Computed values

one F atom on free-standing graphene with a four-atom hole (one C and its three neighbours) whose 6 rim atoms each carry one H
functional: HSE06-D3(BJ) on r²SCAN+rVV10 geometries
remark: r2SCAN+rVV10 missed the one such barrier measured; partly strain, at r2SCAN+rVV10's lattice constant
energy relative to the free atom (at the transition state for passing through): -1.98 eV
energy relative to ½ F2 (at the transition state for passing through): -1.23 eV
energy relative to an adatom on the pristine sheet (at the transition state for passing through): -0.74 eV

one Y atom on a free-standing 1H-MoSe2 monolayer with an Se tetravacancy, two adjacent sites vacant in both the top and bottom faces
functional: HSE06+rVV10 on r²SCAN+rVV10 geometries
remark: the same calculation in r2SCAN+rVV10 missed its lab check; the highest hop lies on one face, not in the crossing
energy relative to the free atom (at the transition state for passing through): -5.58 eV
energy relative to an adatom on the pristine sheet (at the transition state for passing through): -3.50 eV